Relaxed structures from a DFT study of F on C's site at the Si core of the Frank partial of vacancy type in SiC (P63mc)

They can include metastable forms and reference structures, such as a clean host or a free molecule. Learned potentials proposed many of the starting structures, and made any amorphous part.

The defect in the perfect supercell (C383FSi384, charge +2, net moment 1 μB), relaxed in r2SCAN:
768
Lattice="15.992 -20.1532 0 15.992 20.1532 0 0 0 12.3107" pbc="T T T"
F 16.427 -18.574 0
Si 18.007 -17.609 0
C 17.755 -15.779 0
Si 15.981 -15.121 0
C 10.655 -13.222 0
C 15.991 -13.242 0
C 21.323 -13.229 0
Si 14.21 -12.588 0
Si 19.55 -12.594 0
C 8.882 -10.699 0
C 14.215 -10.701 0
C 19.545 -10.704 0
Si 10.656 -10.071 0
Si 15.991 -10.072 0
Si 21.324 -10.076 0
C 10.661 -8.186 0
C 15.992 -8.189 0
C 21.322 -8.19 0
Si 7.108 -7.56 0
Si 12.437 -7.555 0
Si 17.769 -7.556 0
Si 23.099 -7.558 0
C 7.11 -5.665 0
C 12.439 -5.663 0
C 17.769 -5.664 0
C 23.099 -5.664 0
Si 5.336 -5.047 0
Si 10.663 -5.039 0
Si 15.992 -5.038 0
Si 21.321 -5.04 0
Si 26.65 -5.043 0
C 5.336 -3.155 0
C 10.663 -3.151 0
C 15.992 -3.151 0
C 21.322 -3.151 0
C 26.653 -3.149 0
Si 3.566 -2.537 0
Si 8.889 -2.521 0
Si 14.216 -2.519 0
Si 19.544 -2.52 0
Si 24.872 -2.521 0
C 3.563 -0.634 0
C 8.887 -0.626 0
C 14.216 -0.625 0
C 19.545 -0.626 0
C 24.876 -0.624 0
C 30.227 -0.599 0
Si 5.349 -0.008 0
Si 10.666 -0.002 0
Si 15.992 -0.001 0
Si 21.318 -0.001 0
Si 26.646 0 0
C 5.341 1.884 0
C 10.663 1.887 0
C 15.991 1.887 0
C 21.318 1.887 0
C 26.642 1.891 0
Si 7.125 2.519 0
Si 12.441 2.519 0
Si 17.766 2.518 0
Si 23.089 2.52 0
Si 28.396 2.537 0
C 7.109 4.412 0
C 12.438 4.413 0
C 17.767 4.413 0
C 23.095 4.414 0
C 28.42 4.423 0
Si 5.34 5.042 0
Si 10.664 5.038 0
Si 15.99 5.037 0
Si 21.315 5.038 0
Si 26.632 5.048 0
C 10.661 6.926 0
C 15.99 6.926 0
C 21.319 6.926 0
Si 8.887 7.558 0
Si 14.214 7.556 0
Si 19.542 7.556 0
Si 24.866 7.562 0
C 8.884 9.452 0
C 14.214 9.452 0
C 19.544 9.451 0
Si 10.662 10.075 0
Si 15.991 10.072 0
Si 21.321 10.073 0
C 10.661 11.965 0
C 15.992 11.964 0
C 21.323 11.962 0
Si 12.437 12.592 0
Si 17.77 12.587 0
C 12.438 14.491 0
C 17.771 14.488 0
Si 15.994 15.097 0
C 16 17.006 0
Si 14.21 17.609 0
Si 16.041 19.867 0
Si 13.288 -15.083 1.542
C 13.318 -13.214 1.54
C 18.654 -13.234 1.535
Si 11.536 -12.583 1.54
Si 16.881 -12.591 1.539
C 11.546 -10.696 1.539
C 16.879 -10.704 1.538
C 22.211 -10.702 1.539
Si 7.992 -10.076 1.539
Si 13.324 -10.072 1.539
Si 18.658 -10.075 1.538
C 7.996 -8.189 1.539
C 13.326 -8.188 1.539
C 18.657 -8.19 1.539
C 23.987 -8.189 1.539
Si 9.772 -7.556 1.539
Si 15.103 -7.555 1.539
Si 20.434 -7.557 1.539
Si 25.764 -7.559 1.539
C 9.774 -5.663 1.539
C 15.104 -5.663 1.539
C 20.434 -5.664 1.539
C 25.765 -5.663 1.539
Si 7.999 -5.042 1.539
Si 13.328 -5.038 1.539
Si 18.657 -5.039 1.539
Si 23.986 -5.041 1.539
C 2.677 -3.162 1.542
C 7.999 -3.152 1.539
C 13.328 -3.151 1.539
C 18.657 -3.151 1.539
C 23.987 -3.151 1.539
C 29.32 -3.147 1.539
Si 6.227 -2.525 1.54
Si 11.553 -2.52 1.539
Si 16.88 -2.519 1.539
Si 22.208 -2.521 1.539
Si 27.536 -2.523 1.539
C 6.224 -0.628 1.54
C 11.551 -0.625 1.539
C 16.88 -0.625 1.539
C 22.21 -0.625 1.539
C 27.546 -0.622 1.536
Si 2.698 -0.026 1.546
Si 8.006 -0.003 1.54
Si 13.329 -0.001 1.539
Si 18.655 -0.001 1.539
Si 23.982 -0.001 1.539
C 8.001 1.886 1.54
C 13.327 1.887 1.539
C 18.655 1.887 1.539
C 23.981 1.888 1.539
C 29.279 1.885 1.542
Si 9.781 2.519 1.54
Si 15.104 2.518 1.539
Si 20.429 2.519 1.539
Si 25.747 2.523 1.54
C 4.443 4.41 1.539
C 9.774 4.413 1.539
C 15.102 4.413 1.539
C 20.431 4.413 1.539
C 25.758 4.416 1.54
Si 8.001 5.039 1.54
Si 13.327 5.037 1.539
Si 18.653 5.037 1.539
Si 23.976 5.041 1.54
C 7.996 6.926 1.539
C 13.326 6.926 1.539
C 18.655 6.926 1.539
C 23.983 6.928 1.539
Si 6.223 7.559 1.539
Si 11.55 7.557 1.539
Si 16.878 7.555 1.539
Si 22.205 7.558 1.539
C 11.549 9.452 1.539
C 16.879 9.451 1.539
C 22.209 9.452 1.539
Si 7.997 10.076 1.539
Si 13.326 10.073 1.539
Si 18.656 10.072 1.539
C 13.326 11.965 1.539
C 18.658 11.963 1.539
Si 15.103 12.589 1.539
Si 20.436 12.589 1.539
C 15.104 14.49 1.539
C 20.439 14.485 1.539
Si 13.325 15.106 1.539
Si 18.665 15.097 1.541
C 15.083 -15.708 1.554
Si 18.665 -15.111 1.553
C 0.911 -0.653 1.559
Si 29.313 -0.008 1.552
C 2.693 1.874 1.555
Si 4.487 2.52 1.553
Si 16.899 17.587 1.561
Si 14.942 -17.523 1.738
C 15.992 -18.269 3.063
Si 17.776 -17.623 3.082
C 17.764 -15.738 3.079
Si 15.998 -15.088 3.1
C 10.656 -13.223 3.078
C 15.99 -13.218 3.08
C 21.322 -13.228 3.077
Si 14.209 -12.584 3.081
Si 19.549 -12.594 3.079
C 8.882 -10.7 3.078
C 14.213 -10.698 3.078
C 19.544 -10.704 3.076
Si 10.657 -10.072 3.079
Si 15.991 -10.073 3.078
Si 21.324 -10.076 3.078
C 10.661 -8.187 3.078
C 15.992 -8.189 3.077
C 21.322 -8.19 3.078
Si 7.108 -7.559 3.078
Si 12.438 -7.555 3.078
Si 17.769 -7.556 3.078
Si 23.099 -7.558 3.078
C 7.11 -5.664 3.078
C 12.439 -5.663 3.078
C 17.769 -5.664 3.078
C 23.099 -5.663 3.078
Si 5.336 -5.046 3.079
Si 10.663 -5.039 3.078
Si 15.992 -5.038 3.078
Si 21.321 -5.04 3.078
Si 26.651 -5.042 3.078
C 5.336 -3.154 3.079
C 10.663 -3.151 3.078
C 15.993 -3.151 3.078
C 21.322 -3.151 3.078
C 26.654 -3.149 3.077
Si 3.565 -2.531 3.084
Si 8.89 -2.521 3.078
Si 14.216 -2.519 3.078
Si 19.544 -2.52 3.078
Si 24.872 -2.522 3.078
C 3.562 -0.631 3.083
C 8.887 -0.626 3.079
C 14.216 -0.625 3.078
C 19.545 -0.626 3.078
C 24.875 -0.625 3.077
C 30.208 -0.625 3.078
Si 5.346 -0.008 3.082
Si 10.666 -0.002 3.078
Si 15.992 -0.001 3.078
Si 21.319 -0.001 3.078
Si 26.645 -0.004 3.08
C 5.342 1.883 3.087
C 10.663 1.887 3.079
C 15.991 1.887 3.078
C 21.319 1.887 3.078
C 26.635 1.887 3.081
Si 7.123 2.519 3.082
Si 12.441 2.519 3.078
Si 17.766 2.518 3.078
Si 23.09 2.52 3.078
Si 28.389 2.53 3.103
C 7.109 4.413 3.078
C 12.438 4.413 3.078
C 17.767 4.413 3.078
C 23.095 4.414 3.078
C 28.418 4.418 3.081
Si 5.338 5.042 3.082
Si 10.664 5.038 3.078
Si 15.99 5.037 3.078
Si 21.316 5.038 3.078
Si 26.635 5.047 3.081
C 10.661 6.926 3.078
C 15.99 6.926 3.078
C 21.319 6.926 3.078
Si 8.887 7.558 3.078
Si 14.214 7.556 3.078
Si 19.542 7.556 3.078
Si 24.867 7.562 3.079
C 8.884 9.452 3.078
C 14.214 9.452 3.078
C 19.544 9.451 3.078
Si 10.661 10.075 3.078
Si 15.991 10.072 3.078
Si 21.321 10.074 3.078
C 10.661 11.965 3.078
C 15.991 11.964 3.078
C 21.323 11.963 3.078
Si 12.437 12.592 3.078
Si 17.769 12.588 3.079
C 12.438 14.492 3.077
C 17.77 14.487 3.079
Si 15.992 15.099 3.082
C 15.992 16.994 3.084
Si 14.214 17.624 3.082
Si 15.985 20.137 3.084
Si 15.091 -17.626 4.635
C 15.1 -15.738 4.618
Si 13.317 -15.105 4.62
Si 18.664 -15.109 4.622
C 13.323 -13.224 4.617
C 18.656 -13.227 4.617
Si 11.542 -12.589 4.617
Si 16.883 -12.585 4.62
C 11.548 -10.699 4.617
C 16.88 -10.698 4.617
C 22.21 -10.702 4.616
Si 7.993 -10.076 4.617
Si 13.323 -10.071 4.617
Si 18.658 -10.074 4.617
C 7.996 -8.189 4.617
C 13.326 -8.187 4.617
C 18.657 -8.189 4.616
C 23.987 -8.189 4.617
Si 9.772 -7.556 4.617
Si 15.103 -7.555 4.617
Si 20.435 -7.557 4.617
Si 25.764 -7.559 4.617
C 9.774 -5.663 4.617
C 15.104 -5.663 4.616
C 20.434 -5.663 4.617
C 25.765 -5.662 4.616
Si 7.999 -5.041 4.617
Si 13.328 -5.038 4.617
Si 18.657 -5.039 4.617
Si 23.986 -5.041 4.617
C 2.667 -3.153 4.618
C 7.999 -3.152 4.617
C 13.328 -3.151 4.617
C 18.657 -3.151 4.617
C 23.988 -3.151 4.617
C 29.319 -3.15 4.617
Si 6.227 -2.524 4.618
Si 11.553 -2.52 4.617
Si 16.88 -2.519 4.617
Si 22.208 -2.521 4.617
Si 27.538 -2.523 4.617
C 0.889 -0.624 4.614
C 6.223 -0.628 4.619
C 11.552 -0.625 4.617
C 16.88 -0.625 4.617
C 22.21 -0.626 4.616
C 27.541 -0.624 4.616
Si 2.67 -0.005 4.618
Si 8.004 -0.003 4.618
Si 13.329 -0.001 4.617
Si 18.655 -0.001 4.617
Si 23.982 -0.002 4.617
Si 29.311 -0.005 4.621
C 2.662 1.887 4.613
C 8 1.886 4.619
C 13.327 1.887 4.617
C 18.655 1.887 4.617
C 23.98 1.887 4.618
C 29.313 1.889 4.617
Si 4.449 2.52 4.619
Si 9.78 2.519 4.618
Si 15.104 2.518 4.617
Si 20.428 2.519 4.617
Si 25.747 2.522 4.622
C 4.442 4.413 4.616
C 9.773 4.413 4.617
C 15.102 4.413 4.617
C 20.431 4.413 4.617
C 25.758 4.415 4.618
Si 8.001 5.039 4.617
Si 13.327 5.037 4.617
Si 18.653 5.037 4.617
Si 23.977 5.04 4.617
C 7.996 6.926 4.617
C 13.326 6.926 4.617
C 18.655 6.926 4.617
C 23.984 6.927 4.617
Si 6.222 7.56 4.617
Si 11.55 7.557 4.617
Si 16.878 7.555 4.617
Si 22.205 7.558 4.617
C 11.549 9.452 4.617
C 16.879 9.451 4.617
C 22.209 9.452 4.617
Si 7.997 10.076 4.617
Si 13.326 10.073 4.617
Si 18.656 10.072 4.617
C 13.325 11.964 4.617
C 18.657 11.963 4.617
Si 15.102 12.589 4.618
Si 20.435 12.591 4.617
C 15.102 14.487 4.618
C 20.435 14.489 4.617
Si 13.325 15.108 4.617
Si 18.66 15.106 4.618
Si 16.885 17.625 4.62
C 15.995 -18.269 6.155
Si 17.773 -17.631 6.155
C 17.767 -15.74 6.155
Si 15.994 -15.105 6.155
C 10.658 -13.225 6.155
C 15.99 -13.224 6.155
C 21.322 -13.228 6.155
Si 14.212 -12.588 6.155
Si 19.55 -12.591 6.155
C 8.883 -10.7 6.155
C 14.214 -10.699 6.155
C 19.545 -10.701 6.155
Si 10.658 -10.074 6.155
Si 15.99 -10.071 6.155
Si 21.324 -10.075 6.155
C 10.661 -8.188 6.155
C 15.992 -8.187 6.155
C 21.323 -8.189 6.155
Si 7.107 -7.559 6.155
Si 12.438 -7.555 6.155
Si 17.769 -7.556 6.155
Si 23.099 -7.558 6.155
C 7.109 -5.663 6.155
C 12.439 -5.663 6.155
C 17.769 -5.664 6.155
C 23.099 -5.663 6.155
Si 5.334 -5.044 6.155
Si 10.664 -5.039 6.155
Si 15.992 -5.038 6.155
Si 21.322 -5.039 6.155
Si 26.651 -5.042 6.155
C 5.333 -3.152 6.155
C 10.664 -3.151 6.155
C 15.993 -3.151 6.155
C 21.322 -3.151 6.155
C 26.653 -3.15 6.155
Si 3.56 -2.525 6.155
Si 8.89 -2.521 6.155
Si 14.216 -2.519 6.155
Si 19.544 -2.52 6.155
Si 24.873 -2.521 6.155
C 3.554 -0.625 6.155
C 8.888 -0.626 6.155
C 14.216 -0.625 6.155
C 19.545 -0.626 6.155
C 24.875 -0.625 6.155
C 30.207 -0.624 6.155
Si 5.337 -0.004 6.155
Si 10.667 -0.002 6.155
Si 15.992 -0.001 6.155
Si 21.319 -0.002 6.155
Si 26.645 -0.002 6.155
C 5.33 1.886 6.155
C 10.664 1.887 6.155
C 15.991 1.887 6.155
C 21.317 1.887 6.155
C 26.647 1.889 6.155
Si 7.114 2.519 6.155
Si 12.442 2.519 6.155
Si 17.766 2.518 6.155
Si 23.088 2.52 6.155
Si 28.415 2.523 6.155
C 7.108 4.413 6.155
C 12.438 4.413 6.155
C 17.767 4.413 6.155
C 23.094 4.414 6.155
C 28.425 4.415 6.155
Si 5.337 5.04 6.155
Si 10.664 5.038 6.155
Si 15.99 5.037 6.155
Si 21.315 5.038 6.155
Si 26.642 5.043 6.155
C 10.661 6.926 6.155
C 15.99 6.926 6.155
C 21.319 6.926 6.155
Si 8.886 7.558 6.155
Si 14.214 7.556 6.155
Si 19.542 7.556 6.155
Si 24.869 7.56 6.155
C 8.883 9.452 6.155
C 14.214 9.452 6.155
C 19.544 9.451 6.155
Si 10.661 10.075 6.155
Si 15.991 10.072 6.155
Si 21.32 10.074 6.155
C 10.66 11.965 6.155
C 15.992 11.963 6.155
C 21.323 11.964 6.155
Si 12.437 12.592 6.155
Si 17.769 12.59 6.155
C 12.437 14.49 6.155
C 17.769 14.488 6.155
Si 15.993 15.106 6.155
C 15.992 17.003 6.155
Si 14.214 17.628 6.155
Si 15.99 20.145 6.155
Si 15.091 -17.626 7.676
C 15.1 -15.737 7.693
Si 13.317 -15.105 7.691
Si 18.664 -15.109 7.689
C 13.323 -13.224 7.694
C 18.656 -13.227 7.694
Si 11.542 -12.589 7.693
Si 16.883 -12.585 7.691
C 11.548 -10.699 7.694
C 16.88 -10.698 7.694
C 22.21 -10.702 7.694
Si 7.993 -10.076 7.694
Si 13.323 -10.071 7.693
Si 18.658 -10.074 7.694
C 7.996 -8.189 7.694
C 13.326 -8.187 7.694
C 18.657 -8.189 7.695
C 23.987 -8.189 7.694
Si 9.772 -7.556 7.694
Si 15.103 -7.555 7.694
Si 20.435 -7.557 7.694
Si 25.764 -7.559 7.694
C 9.774 -5.663 7.694
C 15.104 -5.663 7.695
C 20.434 -5.664 7.694
C 25.765 -5.662 7.695
Si 7.999 -5.041 7.694
Si 13.328 -5.038 7.694
Si 18.657 -5.039 7.694
Si 23.986 -5.041 7.694
C 2.667 -3.153 7.693
C 7.999 -3.152 7.694
C 13.328 -3.151 7.694
C 18.657 -3.151 7.694
C 23.988 -3.151 7.694
C 29.319 -3.15 7.694
Si 6.227 -2.524 7.692
Si 11.553 -2.52 7.694
Si 16.88 -2.519 7.694
Si 22.208 -2.521 7.694
Si 27.538 -2.523 7.694
C 0.889 -0.624 7.697
C 6.223 -0.628 7.692
C 11.552 -0.625 7.694
C 16.88 -0.625 7.694
C 22.21 -0.626 7.695
C 27.541 -0.624 7.695
Si 2.67 -0.005 7.693
Si 8.004 -0.003 7.693
Si 13.329 -0.001 7.694
Si 18.655 -0.001 7.694
Si 23.982 -0.002 7.694
Si 29.311 -0.005 7.69
C 2.662 1.887 7.698
C 8 1.886 7.692
C 13.327 1.887 7.694
C 18.655 1.887 7.694
C 23.98 1.887 7.693
C 29.313 1.889 7.694
Si 4.449 2.52 7.692
Si 9.78 2.519 7.693
Si 15.104 2.518 7.694
Si 20.428 2.519 7.694
Si 25.747 2.522 7.689
C 4.442 4.413 7.695
C 9.773 4.413 7.694
C 15.102 4.413 7.694
C 20.431 4.413 7.694
C 25.758 4.415 7.693
Si 8.001 5.039 7.693
Si 13.327 5.037 7.694
Si 18.653 5.037 7.694
Si 23.977 5.04 7.693
C 7.996 6.926 7.694
C 13.325 6.926 7.694
C 18.655 6.926 7.694
C 23.984 6.927 7.694
Si 6.222 7.56 7.694
Si 11.55 7.557 7.694
Si 16.878 7.555 7.694
Si 22.205 7.558 7.694
C 11.549 9.452 7.694
C 16.879 9.451 7.694
C 22.209 9.452 7.694
Si 7.997 10.076 7.694
Si 13.326 10.073 7.694
Si 18.656 10.072 7.694
C 13.325 11.964 7.694
C 18.657 11.963 7.694
Si 15.102 12.589 7.693
Si 20.435 12.591 7.694
C 15.102 14.487 7.692
C 20.435 14.489 7.694
Si 13.325 15.108 7.693
Si 18.66 15.106 7.693
Si 16.885 17.625 7.691
C 15.992 -18.269 9.248
Si 17.776 -17.623 9.229
C 17.764 -15.738 9.232
Si 15.998 -15.088 9.211
C 10.656 -13.223 9.233
C 15.99 -13.218 9.231
C 21.322 -13.228 9.233
Si 14.209 -12.584 9.23
Si 19.549 -12.594 9.232
C 8.882 -10.7 9.233
C 14.213 -10.698 9.233
C 19.544 -10.704 9.234
Si 10.657 -10.072 9.232
Si 15.991 -10.073 9.233
Si 21.324 -10.076 9.233
C 10.661 -8.187 9.233
C 15.992 -8.189 9.234
C 21.322 -8.19 9.233
Si 7.108 -7.559 9.233
Si 12.438 -7.555 9.233
Si 17.769 -7.556 9.233
Si 23.099 -7.558 9.233
C 7.11 -5.664 9.233
C 12.439 -5.663 9.233
C 17.769 -5.664 9.233
C 23.099 -5.663 9.233
Si 5.336 -5.046 9.232
Si 10.663 -5.039 9.233
Si 15.992 -5.038 9.233
Si 21.321 -5.04 9.233
Si 26.651 -5.042 9.233
C 5.336 -3.154 9.232
C 10.663 -3.151 9.233
C 15.993 -3.151 9.233
C 21.322 -3.151 9.233
C 26.654 -3.149 9.234
Si 3.565 -2.531 9.227
Si 8.89 -2.521 9.232
Si 14.216 -2.519 9.233
Si 19.544 -2.52 9.233
Si 24.872 -2.522 9.233
C 3.562 -0.631 9.227
C 8.887 -0.626 9.232
C 14.216 -0.625 9.233
C 19.545 -0.626 9.233
C 24.875 -0.625 9.234
C 30.208 -0.625 9.233
Si 5.346 -0.008 9.229
Si 10.666 -0.002 9.233
Si 15.992 -0.001 9.233
Si 21.319 -0.001 9.233
Si 26.645 -0.004 9.231
C 5.342 1.883 9.224
C 10.663 1.887 9.232
C 15.991 1.887 9.233
C 21.319 1.887 9.233
C 26.635 1.887 9.23
Si 7.123 2.519 9.229
Si 12.441 2.519 9.233
Si 17.766 2.518 9.233
Si 23.09 2.52 9.232
Si 28.389 2.53 9.208
C 7.109 4.412 9.233
C 12.438 4.413 9.233
C 17.767 4.413 9.233
C 23.095 4.414 9.233
C 28.418 4.418 9.23
Si 5.338 5.042 9.229
Si 10.664 5.038 9.233
Si 15.99 5.037 9.233
Si 21.316 5.038 9.233
Si 26.635 5.047 9.23
C 10.661 6.926 9.233
C 15.99 6.926 9.233
C 21.319 6.926 9.233
Si 8.887 7.558 9.233
Si 14.214 7.556 9.233
Si 19.542 7.556 9.233
Si 24.867 7.562 9.232
C 8.884 9.452 9.233
C 14.214 9.452 9.233
C 19.544 9.451 9.233
Si 10.661 10.075 9.233
Si 15.991 10.072 9.233
Si 21.321 10.074 9.233
C 10.661 11.965 9.233
C 15.991 11.964 9.233
C 21.323 11.963 9.232
Si 12.437 12.592 9.233
Si 17.769 12.588 9.232
C 12.438 14.492 9.233
C 17.77 14.487 9.232
Si 15.992 15.099 9.229
C 15.992 16.994 9.227
Si 14.214 17.624 9.229
Si 15.985 20.137 9.227
Si 14.942 -17.522 10.572
C 15.083 -15.708 10.757
Si 13.288 -15.083 10.769
Si 18.665 -15.111 10.758
C 13.318 -13.214 10.771
C 18.654 -13.234 10.776
Si 11.536 -12.583 10.771
Si 16.881 -12.591 10.772
C 11.546 -10.696 10.772
C 16.879 -10.704 10.773
C 22.211 -10.702 10.772
Si 7.992 -10.076 10.772
Si 13.324 -10.072 10.772
Si 18.658 -10.075 10.773
C 7.996 -8.189 10.772
C 13.326 -8.188 10.772
C 18.657 -8.19 10.772
C 23.987 -8.189 10.772
Si 9.772 -7.556 10.772
Si 15.103 -7.555 10.772
Si 20.434 -7.557 10.772
Si 25.764 -7.559 10.772
C 9.774 -5.663 10.772
C 15.104 -5.663 10.772
C 20.434 -5.664 10.772
C 25.765 -5.663 10.772
Si 7.999 -5.042 10.772
Si 13.328 -5.038 10.772
Si 18.657 -5.039 10.772
Si 23.986 -5.041 10.772
C 2.677 -3.162 10.769
C 7.999 -3.152 10.772
C 13.328 -3.151 10.772
C 18.657 -3.151 10.772
C 23.987 -3.151 10.772
C 29.32 -3.147 10.772
Si 6.227 -2.525 10.771
Si 11.553 -2.52 10.772
Si 16.88 -2.519 10.772
Si 22.208 -2.521 10.772
Si 27.536 -2.523 10.772
C 0.911 -0.653 10.752
C 6.224 -0.628 10.771
C 11.551 -0.625 10.772
C 16.88 -0.625 10.772
C 22.21 -0.625 10.772
C 27.546 -0.622 10.775
Si 2.698 -0.026 10.765
Si 8.006 -0.003 10.771
Si 13.329 -0.001 10.772
Si 18.655 -0.001 10.772
Si 23.982 -0.001 10.772
Si 29.313 -0.008 10.759
C 2.693 1.874 10.756
C 8.001 1.886 10.771
C 13.327 1.887 10.772
C 18.655 1.887 10.772
C 23.981 1.888 10.772
C 29.279 1.885 10.769
Si 4.487 2.52 10.758
Si 9.781 2.519 10.771
Si 15.104 2.518 10.772
Si 20.429 2.519 10.772
Si 25.747 2.523 10.771
C 4.443 4.41 10.771
C 9.774 4.413 10.772
C 15.102 4.413 10.772
C 20.431 4.413 10.772
C 25.758 4.416 10.771
Si 8.001 5.039 10.771
Si 13.327 5.037 10.772
Si 18.653 5.037 10.772
Si 23.976 5.041 10.771
C 7.996 6.926 10.772
C 13.326 6.926 10.772
C 18.655 6.926 10.772
C 23.983 6.928 10.772
Si 6.223 7.559 10.772
Si 11.55 7.557 10.772
Si 16.878 7.555 10.772
Si 22.205 7.558 10.772
C 11.549 9.452 10.772
C 16.879 9.451 10.772
C 22.209 9.452 10.772
Si 7.997 10.076 10.772
Si 13.326 10.073 10.772
Si 18.656 10.072 10.772
C 13.326 11.965 10.772
C 18.658 11.963 10.772
Si 15.103 12.589 10.772
Si 20.436 12.589 10.772
C 15.104 14.49 10.772
C 20.439 14.485 10.772
Si 13.325 15.106 10.772
Si 18.665 15.097 10.77
Si 16.899 17.587 10.75
